Simulation summary

When ordered Ta0.5Nb0.5Ru (P4/mmm) is calculated with PBE, the a is 3.055 Å, the c is 6.891 Å, the density is 12.29 g/cm^3, the mean nearest-neighbour (NN) spacing is 2.725 Å and the shortest interatomic distance d_min is 2.686 Å.
We ran PBE+D3(BJ) on As substituting for Te in Sn2SSe2Te (P3m1) (under -1% of biaxial strain in the (0001) plane (on the ordered crystal's own axes), 1 in 4) and found that its a is 3.816 Å, its c is 12.09 Å, its average distance from the dopant site to its 3 nearest neighbors is 2.718 Å and its atomic volume change ΔΩ/Ω_0 is -0.627 %.
We ran PBEsol on an In atom occupying an Al lattice site (12-fold site) in IrCuAl2 (Cmme) (+1.2% biaxial strain in the (010) plane (indexed on the ordered cell), 1 in 16) and found that its a is 5.127 Å, its b-axis lattice constant is 8.076 Å, its c is 5.263 Å, its average distance from the dopant site to its 12 nearest neighbors is 2.765 Å and its atomic volume change ΔΩ/Ω_0 is 1.078 %.
When ordered Ba0.75Sr0.25S (Pm-3m) is calculated with PBE, the a is 6.362 Å.